Simulation summary

compound & symmetry & functional & magnetic moment [μB per atom] \\
\hline
CaMg$_{4}$CdP$_{4}$ & #164 & r2SCAN+rVV10 & 0.0 \\